Computed values

cubic gallium antimonide (space group F-43m), primary knock-on gallium atom, single 8.29 eV recoil event in a 144-atom cell at 0 K, 4-fold Sb coordination, launched ~3° from [110] and 38° from the vector to a bonded neighbour, initial line of flight passing 0.2 Å from the Ga atom 4.3 Å ahead | r2SCAN molecular dynamics | residual Ga vacancy count: 1 | residual Sb vacancy count: 0.00 | number of surviving interstitials, off-site atoms and antisites: 1 | number of atoms that replaced another atom of the same element: 0.00 | distance between the initial and final positions of the primary knock-on atom (PKA): 5.2 Å